First-principles data

## freestanding (111)-oriented ZrO₂ thin film 5 cation layers thick, cut from the ferroelectric orthorhombic Pca2_1 phase, polar axis: c, surface substitution: one O by 2 F, substitutions per face: 2, cell area: 46 Å²
PBEsol on r2SCAN+rVV10 geometries results
remark: not checked against measurements; it may have no barrier to the lower form; only metastable
vacuum level at the polarization's positive face minus that at its negative face: -1.18 eV

## freestanding (101)-oriented HfO₂ thin film 8 cation layers thick, cut from the ferroelectric orthorhombic Pca2_1 phase, polar axis: c, surface substitution: one O by 2 F, substitutions per face: 1, cell area: 36 Å²
r2SCAN+rVV10 results
remark: not checked against measurements; it may have no barrier to the lower form; only metastable
vacuum level at the polarization's positive face minus that at its negative face: -2.34 eV
change in ionisation energy from the bare film (from the bulk band edge, mean of both faces): 1.84 eV

## freestanding (011)-oriented Hf₀.₅Zr₀.₅O₂ thin film 8 cation layers thick, cut from the ferroelectric orthorhombic Pca2_1 phase, polarization along the c axis, alternating Hf/Zr layers, coverage of 1 HF per 37 Å² on each surface
r2SCAN+rVV10 results
remark: not checked against measurements; it may have no barrier to the lower form; sensitive to the arrangement of H; only metastable
vacuum level at the polarization's positive face minus that at its negative face: -1.93 eV